Calculated properties

Formula, Space group, System, Method, Formation energy from the elements [eV per atom]
B2PN, "P-4m2, No. 115", -, PET-OMAD-S (machine-learned potential), -0.38
Ti2Hf2VN5, I4mm, -, PET-OMat-S (machine-learned potential), -1.62
TiCo2, "P63/mmc, No. 194", -, DFT-PBEsol, -0.32
Mo2S3Se, P-6m2, -, optB88-vdW, -0.99
Sc2YAlO6, "R3, No. 146", -, MACE-MPA-0 (machine-learned potential), -3.47
RuNiAl2, P4/mmm, -, PET-OMat-S (machine-learned potential), -0.69
Sr2BiTaO6, "Amm2, No. 38", -, DFT-PBEsol, -2.49
Sr2TaSnO6, "P4/mmm, No. 123", -, MACE-MPA-0 (machine-learned potential), -2.68
ordered In0.5Al0.5P0.5As0.5, "Pm, No. 6", -, PET-OMAD-S+D3(BJ) (machine-learned potential), -0.26
Ta3Se5S, -, sheet, PET-OMat-S (machine-learned potential), -0.86
ScIrSb, P-62m, -, DFT (LDA), -0.79
Sr3MgSi8, "R32, No. 155", -, DFT-PBE, -0.23